Computed values

In2Ba3O6 [#139] by r²SCANh => low-frequency dielectric constant 21.2
MgZnS2 [P-4m2] by AMSET without the carriers' screening of phonons (r²SCAN's bands fitted to HSE06's, with spin-orbit coupling) => relative contribution of polar optical phonons to electron scattering in the pure crystal at 900 K 96 %, AMSET n-type PF_best/PF_worst at 900 K and the optimal doping for the best axis 1.0, peak n-type thermoelectric power factor S²σ at 900 K along the most favorable axis, from AMSET 3.9 μW/(cm K²), electrical conductivity at an electron concentration of 10¹⁹ cm⁻³ and 900 K (AMSET) 43 S/cm, AMSET-calculated mobility at 900 K for an electron concentration of 10¹⁹ cm⁻³ 27 cm² V⁻¹ s⁻¹
La3CS2 [C2/m], spin-orbit: if heavy by DFT (r2SCAN) => electrical resistivity of a square nanowire 8 nm wide at 300 K (r2SCAN, with any SOC correction) 72.4 μΩ-cm
CuY4S3 [#65] by hybrid DFT (HSE06) => theoretical band gap 0.00 eV